Au2GeP2 (No. 12) / r²SCAN / majority-minus-minority spin polarisation of the current: 0.00 % / lowest intraband plasma frequency over all polarization directions: 2.59 eV / plasma frequency maximized over polarization directions: 3.61 eV / resistivity scaling figure of merit ρ_0 × λ: 28.2 10⁻¹⁶ Ω m² / ρ_0λ along the optimal transport axis: 20.1 10⁻¹⁶ Ω m² / ρ × λ (worst-case axis): 38.9 10⁻¹⁶ Ω m²
Ag3Sb (No. 59) / r²SCAN / majority-minus-minority spin polarisation of the current: 0.00 % / lowest intraband plasma frequency over all polarization directions: 3.02 eV / plasma frequency maximized over polarization directions: 3.64 eV / resistivity scaling figure of merit ρ_0 × λ: 30.3 10⁻¹⁶ Ω m² / ρ_0λ along the optimal transport axis: 24.4 10⁻¹⁶ Ω m² / ρ × λ (worst-case axis): 37.3 10⁻¹⁶ Ω m²